Computed values

When VHfCu2O4 (#123) is calculated with r2SCAN meta-GGA, the density of states within about 0.2 eV of the Fermi level is 0.250 states/eV per atom, the spin polarisation near the Fermi level is 18.18 % and the largest spin moment on one atom is 2.388 μB.
When HfGe2 (#70) is calculated with DFT (PBEsol), the density is 10.37 g/cm³, the mean distance to the nearest neighbour is 2.704 Å, the lattice constant a is 5.187 Å, the lattice constant b is 8.815 Å, the lattice constant c is 9.068 Å and the mean distance from the Hf site to its 10 nearest neighbours is 2.869 Å.
When alpha-BeCl2 (#72) is calculated with HSE06@PBE, the calculated smallest direct gap is 8.132 eV.
When WNbO4 (#187) (+1.5% biaxial strain parallel to (0001)) is calculated with PBE+D3(BJ), the volume is 12.2 Å³ per atom.
When Ni2CoFe (#166) (-0.5% biaxial strain parallel to (0001)) is calculated with SevenNet-l3i5 (machine-learned potential), the volume is 10.8 Å³ per atom.
We ran DFT (PBEsol) on Ca2ScNbO6 (P4/mmm) (at 3 GPa) and found that its lattice constant a is 3.963 Å, its lattice constant c is 7.976 Å, its density is 4.163 g/cm³, its mean distance to the nearest neighbour is 2.088 Å, its shortest distance from Sc to its first shell of neighbours is 1.981 Å and its longest distance from Sc to its first shell of neighbours is 2.060 Å.
When Pd3Ni5Si8 (Pm) is calculated with DFT (PBE), the shortest distance from Si to its first shell of neighbours is 2.276 Å and the longest distance from Si to its first shell of neighbours is 2.709 Å.
When 2H-SnS2 (P-3m1) (-2.4% biaxial strain in the (0001) plane) is calculated with r2SCAN+D3(BJ), the volume is 22.2 Å³ per atom.
When Al3Co2 (#166) is calculated with LAK (remark: doubtful: it includes the strain energy of another functional's geometry), the formation energy is -0.09 eV per atom.
We ran PET-OMat-S (machine-learned potential) on FeMoGe (#189) (remark: not the ground state) and found that its elastic constant C44 is 79.73 GPa.
When VWSi4 (#123) is calculated with DFT (PBEsol), the volume is 13.0 Å³ per atom.
When ZnMnMgN3 (#9) is calculated with PET-OMat-S (machine-learned potential), the bulk modulus is 136 GPa.